DFT results

| compound | space group | method | CIE 1976 lightness | a* value | CIELAB yellow-blue coordinate b* | chroma C* |
|---|---|---|---|---|---|---|
| AlCu4La | Cmmm | DFT-r2SCAN | 79 | 10 | 10 | 14 |
| YFe5 | F-43m | DFT-r2SCAN | 82 | 2 | 2 | 3 |
| Ag2BaTeSe4 | I222 | r2SCAN+rVV10 | 64 | 5 | 1 | 5 |
| InZnCa3 | Cmcm | DFT-r2SCAN | 81 | 8 | 8 | 11 |
| PtPdLaSb2 | P4/nmm | DFT-r2SCAN | 76 | -5 | 4 | 6 |
| AuSmSb2 | P4/nmm | r2SCAN+rVV10 | 79 | -1 | -1 | 1 |
| Al2Ga3Zn2 | Immm | DFT-r2SCAN | 93 | -1 | 0.00 | 1 |
| Pd12PtSb3 | P4/mmm | DFT-r2SCAN | 85 | -2 | 2 | 3 |
| Al12Ga3Ag | P4/mmm | DFT-r2SCAN | 97 | 0.00 | 0.00 | 0.00 |
| GaLa3N | Pm-3m | r2SCAN+rVV10 | 78 | 6 | 1 | 6 |
| Nb2WFe | P4/mmm | DFT-r2SCAN | 81 | -1 | 0.00 | 1 |
| InAg2PdSr | Imm2 | DFT-r2SCAN | 86 | 2 | 10 | 11 |
| Sr2Pd4Ge3As | P-4m2 | DFT-r2SCAN | 83 | -3 | 21 | 22 |
| Os4Lu3Si13 | Pm-3n | DFT-r2SCAN | 75 | 0.00 | 2 | 2 |
| PbCuTb | P63mc | DFT-r2SCAN | 80 | 0.00 | 7 | 7 |
| Pd12Zr3Sc | P4/mmm | DFT-r2SCAN | 84 | -2 | -3 | 3 |
| Al6PtGd2Si4 | R-3m | DFT-r2SCAN | 76 | 2 | 3 | 4 |
| Ag4SO4 | I-42m | DFT-r2SCAN | 60 | 20 | 24 | 31 |
| InGd3 | Pm-3m | DFT-r2SCAN | 78 | 1 | 7 | 7 |
| CoFeMn6 | P4/mmm | DFT-r2SCAN | 80 | -1 | 1 | 2 |
| LaPd2Sb2 | I4/mmm | DFT-r2SCAN | 78 | 0.00 | 5 | 5 |
| La4Sb2PN2 | C2/m | r2SCAN+rVV10 | 59 | -1 | -6 | 6 |
| In3Ba2Ge2 | C2/m | DFT-r2SCAN | 82 | -1 | 4 | 4 |
| Nb2PdGa3 | P63/mmc | DFT-r2SCAN | 78 | -1 | 2 | 3 |
| Sr3AlV2O9 | P-3m1 | r2SCAN+U | 53 | -2 | -9 | 9 |
| AlGa5Mg6 | Immm | DFT-r2SCAN | 88 | 2 | -4 | 4 |
| PrCuIn | P-62m | DFT-r2SCAN | 78 | -3 | 5 | 6 |
| Sr3Rh3Zn | Cmcm | DFT-r2SCAN | 77 | 0.00 | 6 | 6 |
| Y2Ir3Ge4 | Cmce | DFT-r2SCAN | 73 | 1 | 2 | 2 |
| InZnRh4Sc2 | R-3m | DFT-r2SCAN | 73 | 7 | 0.00 | 7 |
| AlAgCu2 | Pmmn | DFT-r2SCAN | 88 | 2 | 38 | 38 |
| Ni3NbCa2As4 | P-4m2 | DFT-r2SCAN | 73 | -4 | 5 | 6 |